Simulation summary

Within r2SCAN+SOC, the (001) surface of ZrTaSi (space group I4/mmm) (14.6 Å film) is found to have a workfunction of 3.07 eV. an In2Pd4Ti3(0001) slab (space group P-3m1) (8.5 Å film) was studied in DFT-LDA, where its workfunction equals 3.98 eV. an Al8Cu2Co(001) slab (space group C2/m) (14.9 Å film) was studied in MS-B86bl, where its workfunction equals 4.18 eV. a CsCl-type RuV(110) slab (12.6 Å film) was studied in HSE12s, where its workfunction equals 4.62 eV. a GaIr2W(110) slab (space group P4/mmm) (8.0 Å film) was studied in HSEsol+SOC, where its workfunction equals 4.89 eV. Within r²SCAN, a (110)-oriented slab of Ga2AuPt (about 9 Å thick (on the ordered crystal's own axes), with Al for the outermost Ga) is found to have a workfunction of 4.15 eV. A (110)-oriented slab of Al3Zr2 (about 9 Å thick ({210} on the underlying cubic axes), with Zn for the outermost Al) was studied in DFT-LDA, where its workfunction equals 3.74 eV. a SnAu(001) slab (space group Pnma) (8.3 Å film) was studied in HSEsol, where its workfunction equals 4.52 eV. Within TASK, an In2Co(101) slab (space group I4/mcm) (6.3 Å film) (remark: doubtful) is found to have a workfunction of 3.93 eV. Within HSE, a Zn4Ca5Ge(110) slab (space group P4/mmm) (5.1 Å film) is found to have a workfunction of 2.76 eV. Within BEEF-vdW, the (110) surface of epsilon-Ti2N (space group P42/mnm) (13.9 Å film) is found to have a workfunction of 3.71 eV. a WP4(001) slab (space group C2/c) (5.4 Å film) was studied in r²SCAN, where its workfunction equals 5.18 eV.